Compound; Symmetry; Method; Bulk modulus [GPa]
Si3Sn; #8; PET-OMat-S (machine-learned potential); 57
Cu2Pd2Sn; #12; DFT-PBEsol; 158
Br6CrCs2Li; #164; DFT-PBEsol; 13
ScInSi2O7; C2; DFT-PBEsol; 164
AgAl3Ni2; #123; MACE-MPA-0 (machine-learned potential); 126
AlGa2Zr6; #189; DFT-PBEsol; 110
YAgSe2; P2/m; DFT-r2SCAN; 50
Ba2O6SnTi; #225; DFT-HSE06; 173
AgCu2Ni4; #38; EAM (force field); 117
PdCu3Au; Cm; PET-OMAD-S (machine-learned potential); 163
Ca4S5Sr; #12; PET-MAD-S 1.6 (machine-learned potential); 58
Rb2AuCl; R-3m; PET-MAD-S 1.6 (machine-learned potential); 13